Simulation summary

Within rev-vdW-DF2//r2SCAN+rVV10, the reaction Ge (adatom) + Sb (top layer) → Ge (top layer) + Sb (adatom) (an adatom's exchange into the top layer) on clean Si(001)-2×1, with its top layer of Sb (2.36 nm² cell) (remark: not checked against measurements) is found to have a reaction energy, E(products) − E(reactants) of 0.30 eV.

Within RPBE//rev-vdW-DF2, the reaction HMe-amd* → Me-amd* + H* on Si-terminated MnP-type RhSi(011) (axes b < a < c) (HMe-amd: N,N'-dimethylacetamidine, Me-amd: N,N'-dimethylacetamidinate) (remark: not checked against measurements) is found to have a reaction energy for separately adsorbed reactants and products of -0.09 eV.

the reaction CH2C(CH2)NC* → CH2CCH2* + CN* on Ni-terminated δ-Ni2Si(100) (axes b < a < c) was studied in rev-vdW-DF2 (remark: not checked against measurements), where its reaction energy for separately adsorbed reactants and products equals 0.07 eV.

Within r2SCAN+rVV10//rev-vdW-DF2, CH3CH2CH2C* → CH3CH2CHC* + H* on the Si-terminated Mo3Si(110) surface (remark: not checked against measurements) is found to have a reaction energy for separately adsorbed reactants and products of 0.18 eV.

the formation of MoO(NH)* and HCl* from MoO(NH)Cl* and H* on the (001) facet of β-Mo2N terminated by both molybdenum and nitrogen was studied in RPBE//rev-vdW-DF2 (remark: this method puts whole depositions too far uphill), where its reaction energy for separately adsorbed reactants and products equals 1.43 eV.

scission of surface-bound CH2CH into surface-bound CH2 and CH on the Al/Sc termination of Al3Sc(111) was studied in rev-vdW-DF2 (remark: not checked against measurements), where its reaction energy for separately adsorbed reactants and products equals -0.30 eV.

The reaction ZrCl4 → ZrCl3* + Cl* on amorphous HfO2 with 6.7 OH per nm² (1.19 nm² cell) was studied in HSE06-D3(BJ)//r2SCAN+rVV10 (remark: not checked against measurements; one patch of a glass that a learned potential made), where its energy of the adsorbed products relative to the separated reactants equals -2.52 eV.

Within r2SCAN+rVV10//rev-vdW-DF2, the reaction AlH(N(CH3)2)* → Al(N(CH3)2)* + H* on Al-terminated θ-CuAl2(001) (remark: this method puts whole depositions too far uphill) is found to have a reaction energy for separately adsorbed reactants and products of 0.54 eV.

The ligand transfer F* + SiHCl(CH3)2 → Cl* + SiHF(CH3)2, which hands Cl to a top Al atom (originally bonded to 3 O and 3 F) on fluorinated α-Al2O3(0001) with 15.3×10¹⁴ F/cm² (1.37 nm² cell) was studied in r2SCAN+rVV10 (remark: not checked against measurements; a surface atom is also pulled from its site), where its energy of reaction from the isolated reactants to the adsorbed products, without desorption equals 1.57 eV.

the dissociation step CCHCHCHC(ad) → CHCHCHC(ad) + C(ad) on C49-TiSi2(021) with silicon termination (unit cell with a < c < b) was studied in r2SCAN+rVV10//rev-vdW-DF2 (remark: not checked against measurements), where its reaction energy for separately adsorbed reactants and products equals -0.24 eV.

the surface step CH3NC* + O* → CH2NC* + OH* on the (111) face of nickel was studied in r2SCAN+rVV10//rev-vdW-DF2 (remark: not checked against measurements), where its reaction energy for separately adsorbed reactants and products equals 0.48 eV.

The reaction HfCl4 → HfCl3* + Cl* at a full inhibitor layer of bis(dimethylamino)dimethylsilane (bound by SiMe2(NMe2)2 → SiC4H12N* + C2H6N*; 1.1 per nm²) on TiN (100), bare (1.78 nm² cell) was studied in optB88-vdW//r2SCAN+rVV10 (remark: not checked against measurements; includes a rearrangement of the surface; its electronic state is in doubt; other bonds change too), where its energy of the adsorbed products relative to the separated reactants equals -2.35 eV.

the bond scission of adsorbed OC(O)C(O)O that gives OC(O)CO* and O* on copper (111) was studied in rev-vdW-DF2 (remark: not checked against measurements), where its reaction energy for separately adsorbed reactants and products equals 0.93 eV.

SiClF* ⟶ SiCl* + F* at the Si-terminated (011) facet of PtSi (lattice constants b < a < c) was studied in r2SCAN+rVV10//rev-vdW-DF2 (remark: not checked against measurements), where its reaction energy for separately adsorbed reactants and products equals -0.50 eV.

bond scission in adsorbed CHCCHC to give 2 CHC* on Ru(10-15) was studied in RPBE//rev-vdW-DF2 (remark: not checked against measurements), where its reaction energy for separately adsorbed reactants and products equals -0.98 eV.

Within r2SCAN+rVV10, the reaction O-H* + SiMe3Cl → O-SiMe2Cl* + CH4 (first ligand exchange) on hydroxylated α-cristobalite SiO2(101) with 4.9 single silanols per nm² (1.63 nm² cell) (remark: not checked against measurements; other bonds change too) is found to have an E_rxn (separated products vs. separated reactants) of -1.52 eV, an energy of reaction from isolated reactants to adsorbed products, before any product desorbs of -1.63 eV and a product desorption energy of 0.11 eV.

the reaction W(CH3NCH2)* → W* + CH3NCH2* on Si-terminated tetragonal WSi2(112) was studied in rev-vdW-DF2 (remark: this method puts whole depositions too far uphill; the surface itself rearranges), where its reaction energy for separately adsorbed reactants and products equals 1.02 eV.

the reaction SiI2N(CH3)2* → N(CH3)2* + SiI2* on Si-terminated hexagonal MoSi2(10-11) was studied in RPBE//rev-vdW-DF2 (remark: not checked against measurements; the surface itself rearranges), where its reaction energy for separately adsorbed reactants and products equals -0.49 eV.

Within rev-vdW-DF2, the reaction BHF* → BF* + H* on Mo(111) (remark: not checked against measurements) is found to have a reaction energy for separately adsorbed reactants and products of -0.16 eV.

Within rev-vdW-DF2//r2SCAN+rVV10, the reaction Ge2H5* → GeH2* + GeH3* (decomposition of an adsorbed fragment; the group's GeH3 moves to a surface Si atom that is two bonds from its site, and its Ge atom bonds to a surface Si atom that is three or more bonds from its site) at the two atoms of one dimer (Si-Ge2H5 and Si-H) on otherwise adsorbate-free Si(001)-(2×1) (2.36 nm² cell) (remark: not checked against measurements; the surface rearranged as it relaxed) is found to have a reaction energy to the product at the most stable site found of -0.74 eV.

Within RPBE//r2SCAN+rVV10, the etch step *IrF3 + *F → IrF4(g) (the Ir is an adatom, and takes F from the terrace) on (111) surface of iridium carrying 8.8 F per nm² on the terrace (1.02 nm² cell) (remark: not checked against measurements; the open-shell product is less sure) is found to have a reaction energy with the separated products as the final state of 1.15 eV, an E_des of the gaseous product of 0.41 eV and a negative of the adsorption energy of the gaseous product in its most stable adsorbed form found of 0.49 eV.

Within RPBE//rev-vdW-DF2, the reaction Ir(EtCp)(cod)* → Ir(cod)* + (EtCp)* on Si-terminated IrSi(011) (axes b < a < c) (cod: 1,5-cyclooctadiene) (remark: this method puts whole depositions too far uphill) is found to have a reaction energy for separately adsorbed reactants and products of -1.92 eV.

SiH3SiH2* → SiH3* + SiH2* on Co/Si-terminated CoSi(100) with 12.8 Si/nm² preadsorbed (1.17 nm² cell) was studied in r2SCAN+rVV10//rev-vdW-DF2 (remark: not checked against measurements; the slab's lower magnetic state isn't used), where its reaction energy for separately adsorbed reactants and products equals -0.27 eV.

Within HSE06-D3(BJ)//r2SCAN+rVV10, the reaction MoCl5 → MoCl4* + Cl* (with one of the surface's O pulled off it and onto the Mo in the product's settled form) on amorphous Ta2O5 with 4.7 OH per nm² (1.27 nm² cell) (remark: not checked against measurements; one patch of a glass that a learned potential made; other bonds change too; the slab has a lower form) is found to have a reaction energy to the adsorbed products relative to the separated reactants (annealed surface) of -3.15 eV.

Within rev-vdW-DF2 on r2SCAN+rVV10 geometries, the reaction Si-OH + H2O → Si-OH + H2O of one molecule with one Si-OH bond in amorphous SiO2 with one OH group to six Si (modelled as Si36O75H6) (at one 1.6 Å bond picked as typical, with the attacked Si bonded to 4 O, and the leaving O to 1 H and 1 Si at an angle of 126° to the bond) (remark: the same calculation in r2SCAN+rVV10 missed its lab check on reaction energies; the glass is a bond-switching model; an exchange, so it measures only a rearrangement of the glass) is found to have an energy change on reaction (starting from the free gas and the empty glass, by-product lost to the gas phase, negative if energetically favoured) of 0.00 eV.

Within optB88-vdW//rev-vdW-DF2, the reaction Al(CH3CH(CH2)CH3)Cl* → Al(CH3CH(CH2)CH3)* + Cl* on Al-terminated γ-TiAl(110) (remark: this method puts whole depositions too far uphill) is found to have a reaction energy for separately adsorbed reactants and products of 0.15 eV.

NH3* + I* → NH2* + HI* on Si-terminated NiSi2(111) was studied in r2SCAN+rVV10//rev-vdW-DF2 (remark: not checked against measurements), where its reaction energy for separately adsorbed reactants and products equals 1.28 eV.

Within HSE06-D3(BJ)//r2SCAN+rVV10, the reaction N-H* + MoCl5 → N-MoCl4* + HCl (first ligand exchange) on β-Si3N4(0001) with 6.0 NH2 and 6.0 NH per nm² (1.50 nm² cell) (remark: not checked against measurements; other bonds change too) is found to have an E_rxn (separated products vs. separated reactants) of -2.26 eV.

Within r2SCAN+rVV10//rev-vdW-DF2, SiHCl* dissociation to SiH* + Cl* over the Ru/Si-terminated CsCl-type RuSi(110) slab (remark: not checked against measurements) is found to have a reaction energy for separately adsorbed reactants and products of 0.53 eV.

the reaction HCOO* → CO2* + H* on W(110) was studied in RPBE//rev-vdW-DF2 (remark: not checked against measurements), where its reaction energy for separately adsorbed reactants and products equals -0.30 eV.

the reaction BHOC(CF3)(CHC(CF3)(O))* → hfac* + BH* on Rh(211) (hfac: hexafluoroacetylacetonate) was studied in r2SCAN+rVV10//rev-vdW-DF2 (remark: not checked against measurements; the slab's lower magnetic state isn't used), where its reaction energy for separately adsorbed reactants and products equals -0.16 eV.

Within optB88-vdW//r2SCAN+rVV10, the reaction [C4H8O]H* + Ru(EtCp)2 → [C4H8O]Ru(EtCp)* + EtCpH (Ru(EtCp)2 = bis(ethylcyclopentadienyl)ruthenium) at a full inhibitor layer of butanal (bound by butanal + H* → C4H9O*; 3.0 per nm²) on hydroxylated monoclinic ZrO2 (-111) surface with a bridging OH density of 4.5 nm⁻² (1.33 nm² cell) (remark: not checked against measurements; the separated products may be too high) is found to have a reaction energy including product desorption, relative to the separated reactants of 1.20 eV.